Simulation summary

## a free-standing (001) film of 6 cation layers cut from polar orthorhombic (Pca21) Hf0.5Zr0.5O2, polar axis c, Hf and Zr in alternate planes, with 1 NH3 taken up on each face per 26 Å² cell, faces named by its polarization as cut
HSE06 on r2SCAN+rVV10 geometries results
remark: not checked against measurements; the film left that phase as it relaxed, and what it became depends on the search; sensitive to the arrangement of H
vacuum level on the side the polarization points toward minus that on the opposite side: 0.01 eV